Calculated properties

* ZrTa$_2$C$_3$ (C2/m, #12), C2/m site ordering, fraction of unlike pairs = 44%: PBEsol calculated electronic band gap 0.00 eV
* Zn$_2$PBr (P$\bar{6}$m2, #187): PBEsol minimum optical phonon frequency ω$_{min}$ at the Γ point (imaginary modes negative) -121.1 cm^-1
* TiVW (Imma), on the lattice of ZrVW: PBEsol average DOS within approximately ±0.2 eV of the Fermi level 1.568 states/eV per atom
* Co$_4$Ni$_3$Cu (Pmmm, #47), at p = 2 GPa: LDA magnetization M 0.99 Bohr magnetons per atom
* PbCdSn$_2$S$_4$ (C2/m, #12), (100) biaxial strain, ε = -0.75%: LDA (remark: doubtful: the gap is so narrow that the bands may be inverted) reciprocal of the direction-averaged inverse hole effective mass 0.273 m_e
* HfGeO$_4$ (P$\bar{4}$2$_1$m, #113): PBE reciprocal of the direction-averaged inverse hole effective mass 1.931 m_e
* BAlAsSb (P3m1): PBEsol reciprocal of the direction-averaged inverse hole effective mass 0.228 m_e
* Co$_3$NiSi$_8$ (Cmmm, #65): PBE unit-cell parameter a 7.602 Å, lattice constant b 10.74 Å, unit-cell edge length c 3.790 Å, theoretical density 4.939 g cm⁻³, average nearest-neighbour interatomic distance 2.314 Å, distance from cobalt to the closest atom in its first coordination shell 2.308 Å